Calculated properties

crystal; symmetry; theory; remark; result
Ag4ZrSe4; I-42m; r²SCAN and r²SCAN+rVV10; signs depend on the cell's orientation; "linear electrooptic coefficient r41 (electronic only) -2.31 pm/V; linear electrooptic coefficient r63 (electronic only) -2.24 pm/V"
BeCdGe2As4; I-4; r²SCAN; signs depend on the cell's orientation; "linear electrooptic coefficient r41 (electronic only) 3.71 pm/V; linear electrooptic coefficient r63 (electronic only) 3.85 pm/V; linear electrooptic coefficient r51 (electronic only) 0.78 pm/V; linear electrooptic coefficient r13 (electronic only) 0.80 pm/V"
InGaP2S8; P222; r²SCAN and r²SCAN+rVV10; signs depend on the cell's orientation; "linear electrooptic coefficient r41 (electronic only) -0.73 pm/V; linear electrooptic coefficient r52 (electronic only) -0.72 pm/V; linear electrooptic coefficient r63 (electronic only) -0.64 pm/V"
C6H6CaCl2N2O; Pc; r²SCAN and r²SCAN+rVV10; signs depend on the cell's orientation; "linear electrooptic coefficient r33 (electronic only) -0.67 pm/V; linear electrooptic coefficient r62 (electronic only) -0.21 pm/V; linear electrooptic coefficient r31 (electronic only) 0.21 pm/V; linear electrooptic coefficient r53 (electronic only) 0.17 pm/V; linear electrooptic coefficient r42 (electronic only) 0.13 pm/V; linear electrooptic coefficient r51 (electronic only) 0.07 pm/V"
benitoite-type BaZrSi3O9; -; r²SCAN; signs depend on the cell's orientation; linear electrooptic coefficient r22 (electronic only) -0.25 pm/V
Ba6Nb2O11; P1; r²SCAN; signs depend on the cell's orientation; "linear electrooptic coefficient r22 (electronic only) 0.18 pm/V; linear electrooptic coefficient r21 (electronic only) 0.10 pm/V; linear electrooptic coefficient r32 (electronic only) -0.17 pm/V; linear electrooptic coefficient r52 (electronic only) 0.01 pm/V; linear electrooptic coefficient r61 (electronic only) 0.06 pm/V; linear electrooptic coefficient r13 (electronic only) -0.03 pm/V"
CaAl2As2O7; R32; r²SCAN; signs depend on the cell's orientation; "linear electrooptic coefficient r11 (electronic only) -0.70 pm/V; linear electrooptic coefficient r41 (electronic only) 0.00 pm/V"
Mg2Cd3Se5; I-4m2; r²SCAN and r²SCAN+rVV10; signs depend on the cell's orientation; "linear electrooptic coefficient r51 (electronic only) 2.08 pm/V; linear electrooptic coefficient r13 (electronic only) 2.06 pm/V"
MgZnSe2; Cm; r²SCAN and r²SCAN+rVV10; signs depend on the cell's orientation; "linear electrooptic coefficient r11 (electronic only) -1.56 pm/V; linear electrooptic coefficient r23 (electronic only) 1.26 pm/V; linear electrooptic coefficient r42 (electronic only) 1.29 pm/V; linear electrooptic coefficient r31 (electronic only) 0.91 pm/V; linear electrooptic coefficient r53 (electronic only) 0.89 pm/V; linear electrooptic coefficient r21 (electronic only) 0.68 pm/V"
Ca2InGaS5; Cmc2_1; r²SCAN; signs depend on the cell's orientation; "linear electrooptic coefficient r23 (electronic only) -0.21 pm/V; linear electrooptic coefficient r13 (electronic only) 0.85 pm/V; linear electrooptic coefficient r51 (electronic only) 0.88 pm/V; linear electrooptic coefficient r42 (electronic only) -0.21 pm/V; linear electrooptic coefficient r33 (electronic only) 0.38 pm/V"
BiGaO3; R3c; r²SCAN; signs depend on the cell's orientation; "linear electrooptic coefficient r51 (electronic only) 1.01 pm/V; linear electrooptic coefficient r33 (electronic only) 0.46 pm/V; linear electrooptic coefficient r13 (electronic only) 0.96 pm/V; linear electrooptic coefficient r22 (electronic only) 0.45 pm/V"
Sr2ZnSbP; Cmc21; r²SCAN and r²SCAN+rVV10; signs depend on the cell's orientation; "linear electrooptic coefficient r51 (electronic only) -0.90 pm/V; linear electrooptic coefficient r42 (electronic only) 0.55 pm/V; linear electrooptic coefficient r13 (electronic only) -0.76 pm/V; linear electrooptic coefficient r33 (electronic only) 0.58 pm/V; linear electrooptic coefficient r23 (electronic only) 0.58 pm/V"